Simulation summary

RPBE ΔSCF on r²SCAN+rVV10 geometries predicts that an O atom (bonded to C and Zr; one of 4 alike) of gaseous tetramethoxozirconium (Zr(OMe)4) (isolated molecule) (remark: its lab check passed, but lacked some of these elements) has a core-level O 1s binding energy (from the vacuum level, calibrated to one measured line) of 536.66 eV and a core-level O 1s binding-energy shift (relative to O bonded to 2 H in gaseous H2O) of -3.24 eV.
r²SCAN+rVV10 gives a Si atom (in Cl4Si2; bonded to Cl and Si, and to O of the surface) of the adsorbed product of the step O-Si(SiCl3)Cl2* + H → O-Si(SiCl3)Cl* + HCl (earlier: Si2Cl6 binds at O-H and loses Cl as HCl; SiCl3 = trichlorosilyl) on α-cristobalite SiO₂(101) surface with 4.9 single silanol groups per nm² (coverage 0.61 per nm²) (remark: the product may have lower forms) a bond length Si-Cl of 2.05 Å, a bond length Si-Si of 2.36 Å, a bond length Si-O (to the surface) of 1.62 Å and a height above the adsorbate-free surface's top heavy atom of 1.6 Å.
HSE06-D3//r²SCAN+rVV10 gives SiCl₄ on the clean bixbyite Y₂O₃(111) surface (coverage 0.52 per nm², intact) (remark: not checked against measurements; at best metastable, as a reacted form is lower in r2SCAN+rVV10) an adsorption energy (negative if bound) of -0.96 eV.
r2SCAN meta-GGA predicts that a germanium atom occupying a silicon lattice site adjacent to a nitrogen monovacancy in β-Si₃N₄ (P6₃/m) (charge -3, on the N site with 3 Si at 1.73 to 1.74 Å, atom: N with 2 Si at 1.66 Å and 1 Ge at 2.24 Å, 1.9 Å from the defect) has a Bader charge of N (ground state) of -2.17 e and a change in the Bader charge of N (from the perfect crystal) of 0.16 e.
LAK on r²SCAN geometries gives a Ga atom (bonded to 5 O; 3.56 Å from the defect) at interstitial H (charge -1; as H on metal; nearest metals Zn at 1.6 Å, Zn at 2.0 Å, Ga at 2.5 Å, In at 3.2 Å and In at 3.2 Å) in non-crystalline In–Ga–Zn oxide with [In]:[Ga]:[Zn] = 4:2:3 (remark: such values missed their lab check; a learned potential made the glass; usually not the lowest form at this charge; the sign means little, as η is near 1) a quadrupole coupling C_Q of ⁷¹Ga of -6.0 MHz.
r²SCAN-D4/SMD//B3LYP-D4 with no outer waters predicts that the aqueous conversion of [Zn(OH)2(H2O)3] (distorted trigonal bipyramidal, singlet) to [Zn(OH)2(H2O)2] (tetrahedral, singlet) (balanced by liquid water) (remark: not checked against measurements) has a standard Gibbs energy change at 25 °C of -8.4 kJ/mol.
harmonic transition-state theory on r²SCAN+rVV10//rev-vdW-DF2 predicts that Mo(cyclo-CCHCHCHCH)(CH₂CHCH₂)(CO)₂* → Mo(CH₂CHCH₂)(CO)₂* + cyclo-CCHCHCHCH* on Mo(111) (remark: the same calculation in rev-vdW-DF2 missed its lab check on barriers; the saddle has no imaginary mode on a rigid slab; the barrier may be far too high, as the path may not begin at the reactant's lowest pose) has a log10 of the forward rate constant in s⁻¹ (200 °C) of 7.9, a log10 of the forward rate constant in s⁻¹ (300 °C) of 8.8, a log10 of the forward rate constant in s⁻¹ (400 °C) of 9.4 and a log10 of the backward rate constant in s⁻¹ (300 °C, per site at unit coverages) of -0.6.
r²SCAN+rVV10 predicts that the reaction Si-OH + NH3 → Si-NH2 + H2O of one molecule with one Si-OH bond in amorphous SiO₂ with one OH group per six Si atoms (Si₃₆O₇₅H₆ model) (at one 1.61 Å bond picked for a low transition state, with the attacked Si bonded to 4 O, and the leaving O to 1 H and 1 Si at an angle of 131° to the bond) (remark: not checked against measurements; the glass is a bond-switching model) has an energy of the molecule beside the bond before it reacts (relative to the free gas and the empty glass) of -0.36 eV.
RPBE on r²SCAN+rVV10 geometries gives one Sc atom on free-standing graphene with a 21.8° tilt boundary of pentagons and heptagons (remark: not checked against measurements) a barrier to pass through the sheet from where it lands of 5.43 eV.
binary-encounter-Bethe (BEB) theory on Hartree-Fock orbitals with an ωB97M-V threshold gives gaseous Sn(NEtMe)4 (name: tetrakis(ethylmethylamido)tin) (remark: not checked against measurements) a total electron-impact ionization cross section at 50 eV of 41.4 Å², a total electron-impact ionization cross section at 70 eV of 44.3 Å², a total electron-impact ionization cross section at 100 eV of 43.3 Å², a total electron-impact ionization cross section at 200 eV of 34.4 Å², a total electron-impact ionization cross section at 500 eV of 20.2 Å² and a total electron-impact ionization cross section at 1000 eV of 12.2 Å².
ωB97M-V//ωB97X-D3(BJ) gives the CHF₂CFCF₃ + F⁺ + 2e⁻ channel in the electron ionization of gas-phase CF₃CF₂CHF₂ (parent molecule: 1,1,1,2,2,3,3-heptafluoropropane) a thermochemical threshold energy at 0 K of 22.41 eV.
RPBE//r²SCAN+rVV10 predicts that the reaction O-H* + SiH2(NEt2)2 → O-SiH2(NEt2)* + HNEt2 (first ligand exchange) on hydroxylated monoclinic HfO₂(-111) with 2.3 terminal and 2.3 bridging OH/nm² (1.31 nm² cell) (remark: not checked against measurements; the reference surface relaxed to a lower form) has an adsorption energy before reaction (negative if bound) of 0.70 eV, a reaction energy (from the separated reactants to the separated products) of 0.42 eV and a reaction energy (from the separated reactants to the separated products, at the best site found) of -0.32 eV.
a mean-field microkinetic model on rev-vdW-DF2 (worse than guessing on published processes) gives thermal-mode ALD of MoSi₂, step 1 Mo(C₆H₆)₂, step 2 SiH₃Cl, on the Si-terminated tetragonal MoSi₂(112) growth surface (doses: 10 Pa for 2 s then 100 Pa for 10 s, with 5 s purges) (remark: this model missed its lab check; the model has no sink for the precursor's carbon, so any that stays limits growth; some by-products' volatility is assumed; saturation is unsure, as dense layers rebuild the surface; rests on which adsorbates are assumed to crowd each other; the precursor may go on decomposing, so the real window may end far lower; the film may be impure) a lowest temperature of the ALD window (scanned from 50 to 400 °C) of 375 °C.
RPBE on rescaled rev-vdW-DF2 geometries gives a stepped Rh(211) slab with one F-for-Rh substitution in its topmost atomic plane (F relaxes off the site) (remark: the same calculation in rev-vdW-DF2 missed its lab check on pure metals) a substitution energy (F taken from gaseous HF minus ½ H2, Rh returned to solid Rh) of 0.19 eV and a segregation energy (from the like site 4.5 Å deep, negative if this site is favored) of -3.68 eV.
spin-polarized r²SCAN+rVV10 on geometries relaxed without spin gives a tetragonal PbTiO₃(001) film (space group P4mm) between two short-circuited MoO₂-terminated SrMoO₃(001) electrodes (17 cation planes thick, ending in PbO, cubic perovskite SrMoO3 strained to fit the film, abrupt single-domain model) (remark: the same calculation in r2SCAN+rVV10 missed its lab check; sensitive to the k-mesh; carriers spilled into the film in r2SCAN+rVV10, so barriers and fields reflect a pinned band edge, not the interface; includes any change in the interface's bonding) a change in the electron barrier on polarization switching (pointing away from the electrode minus toward it) of 0.95 eV.
CCSD(T)//PBE0-D3(BJ) gives the gas-phase reaction Ru(EtCp)Et(CO)2 → Ru(EtCp)H(CO)2 + C2H4 (remark: not checked against measurements) a reaction enthalpy at 298 K of 61.3 kJ/mol.
DD-PBE0 on r²SCAN geometries gives a single Sb impurity in porous organosilicate glass (SiCOH) with methyl groups numbering two-thirds of the Si atoms (Fermi level at mid-gap) (remark: not checked against measurements; the glass is a bond-switching model) a most stable charge state of 0.00 e.
HISS gives H interstitial in amorphous In-Ga-Zn-O (In:Ga:Zn = 1:1:2) (162-atom sample no. 7) (remark: a learned potential made the glass; not checked against measurements; corrected for the glass's own relaxation) a transition level below conduction band (+1/-1, between each charge's most stable site, counting only the hydride at -1) of -0.38 eV and a transition level below conduction band (+1/-1, between each charge's most stable site) of -0.18 eV.
scalar-relativistic r²SCAN gives a pair of neutral Ca and Pb atoms in vacuum (lowest electronic state found, spin-unrestricted) an expectation value of S² (1.3 Å apart) of 0.00, an expectation value of S² (1.4 Å apart) of 0.00, an expectation value of S² (1.5 Å apart) of 0.00, an expectation value of S² (1.6 Å apart) of 0.00, an expectation value of S² (1.8 Å apart) of 0.00 and an expectation value of S² (2 Å apart) of 2.01.
r²SCAN+rVV10 gives HfCp(NMe2)3 adsorbed on TiN(111), with a full layer of O in the places of the next N, and H on one O in three (coverage 0.62 per nm², intact) (remark: an idealized termination; at best metastable, as a reacted form is lower in r2SCAN+rVV10) a deformation energy of the surface of 0.01 eV, a deformation energy of the adsorbate of 0.05 eV, an interaction energy of the deformed adsorbate and surface of -1.06 eV and a nonlocal dispersion term of the adsorption energy of -0.66 eV.
r²SCAN with semicore states predicts that an O atom (bonded to 1 In and 3 Ga at 1.84 to 2.39 Å) in non-crystalline In–Ga–Zn oxide with [In]:[Ga]:[Zn] = 1:2:1 (defect-free, quenched sample 3) (remark: such values missed their lab check; a learned potential made the glass) has a quadrupole coupling C_Q of ¹⁷O of 3.05 MHz.
LC-ωPBE-D3(BJ)/SMD//B3LYP-D4 gives the reaction Si(OH)₃-SiH₃ + HF₂⁻ (Si-Si cleavage, aqueous, Si cluster model) (no further explicit waters, etchant at 1 mol/L, associative path) (remark: this method missed its lab check; the change with temperature is unreliable; B3LYP-D4 and ωB97M-V disagree, so the saddle may be misplaced; with so few waters the separated reactants lie too high, so the etchant seems too reactive) a log10 of the Eyring rate per bond in s⁻¹ (80 °C, 1 mol/L of etchant) of 2.7.
r²SCAN+rVV10 predicts that Si-doped polar orthorhombic HfO₂ (Pca2₁) with Si on 9.38% of cation sites (stress-free, one quasi-random Hf29Si3O64 cell) (remark: not checked against measurements; the polar phase is strongly distorted) has a lattice constant a of 5.293 Å, a lattice constant b of 4.953 Å and a lattice constant c of 5.017 Å.
RPBE//rev-vdW-DF2 predicts that the surface reaction Mo(NH)F₆(ads) → Mo(NH)F₅(ads) + F(ads) on the Mo/N-terminated (001) plane of β-Mo₂N has an activation barrier from the adsorbed reactant of 0.06 eV.
ωB97M-V//ωB97X-D3(BJ) gives dissociative ionization of gaseous Cr(CO)₅ to Cr(CO)₄⁺ + CO + 2e⁻ by electron impact (remark: far from the other functionals; a ground state's spin is unsure) a thermochemical threshold energy at 0 K of 7.79 eV.
r²SCAN + dilute-defect thermodynamics gives a ruthenium monovacancy in orthorhombic Ru₂Si (Pnma) (site of multiplicity 4 and symmetry .m., lowest such form found) (remark: this method missed its lab check on diffusion in compounds) an effective (Arrhenius) formation energy at 300 °C (stoichiometric crystal) of 1.48 eV, an effective (Arrhenius) formation energy at 300 °C (0.2 at.% excess Ru) of 1.84 eV and an effective (Arrhenius) formation energy at 300 °C (0.2 at.% excess Si) of 1.13 eV.
r²SCAN ΔSCF on HSE06 geometries predicts that a Y atom (bonded to 6 O at 2.13 to 2.67 Å; 0.5 Å into the amorphous Y2O3 from the interface) in a stack of amorphous Y₂O₃ on an amorphous SiO₂ substrate (remark: atoms' shifts narrowly missed their lab check; one small model of the interface) has a core-level Y 3d binding-energy shift (relative to the mean line inside the amorphous Y2O3) of 0.94 eV.
ωB97M-V//ωB97X-D3(BJ) gives the gas-phase dissociation Al(SiMe3)Cl⁻ → Al(SiMe3)⁻ + Cl (remark: not checked against measurements) a dissociation energy at 0 K of 5.11 eV.
transition-state theory on r²SCAN+rVV10 gives the reaction PH2* → PH* + H* (decomposition of an adsorbed fragment; the group's H moves to a surface Si atom that is two bonds from its site, and its P atom bonds to a surface Si atom that is bonded to its site) at the two atoms of one dimer (Si-PH2 and Si-H) on otherwise clean Si(001)-(2×1) with one subsurface Ge atom directly below the reaction site (2.36 nm² cell) (remark: this method missed its lab check on barriers; a bare dimer is flat rather than buckled in some state) a log10 of the rate constant of crossing the barrier in s⁻¹ (400 °C) of 7.0, a log10 of the rate constant of crossing the barrier in s⁻¹ (600 °C) of 8.3, a log10 of the rate constant of crossing the barrier in s⁻¹ (800 °C) of 9.1 and a log10 of the rate constant of crossing the barrier in s⁻¹ (1000 °C) of 9.7.
optB88-vdW//rev-vdW-DF2 predicts that the elementary step SiF₂N(CH₃)₂* + * → N(CH₃)₂* + SiF₂* on Si-terminated NbSi₂(10-12) (remark: the same calculation in rev-vdW-DF2 missed its lab check) has an activation barrier from the adsorbed reactant of 0.99 eV.
PBEsol + transition-state theory with r²SCAN vibrations predicts that the gold self-interstitial in cubic AuAl₂ (Fm-3m) (remark: the same calculation in r2SCAN missed its lab check on diffusion in compounds) has a log10 of the defect's own diffusion coefficient in cm²/s at 300 °C of -13.4.
ωB97M-V//r²SCAN+rVV10 gives bis(tert-butylimido)bis(dimethylamido)molybdenum adsorbed on a full inhibitor layer of aniline (bound by aniline + OH* → C6H6N* + H2O; 4.5 per nm²), less one molecule per cell, on amorphous Al₂O₃ surface with an OH density of 7.2 nm⁻² (1.11 nm² cell) (remark: not checked against measurements; crowded by its periodic images; one patch of a glass that a learned potential made; the slab has a lower form) a molecular adsorption energy (negative if bound) of -0.97 eV.